{"formula": "bare Rh(111) surface", "case": "ordered monolayer of the phosphonic acid C6H6F9O3P (R-PO(OH)2 → RPO3H* + ½ H2, R = 1H,1H,2H,2H-perfluorohexyl), packing density 3.22 molecules/nm², 2 per supercell", "xc": "optB88-vdW on rev-vdW-DF2 geometries", "remark": "not checked against measurements; noisy by about 0.05 eV", "work function of the bare surface [eV]": 5.47}
{"formula": "bare RuO2(110)", "case": "ordered monolayer of the thiol C12H26S (R-SH → RS* + H*, R = dodecyl, H* on a surface anion), 3.4 molecules per nm², 2 per cell", "xc": "BEEF-vdW on rev-vdW-DF2 geometries", "remark": "not checked against measurements; r2SCAN+rVV10's magnetism here may be an artefact", "work function of the bare surface [eV]": 5.79}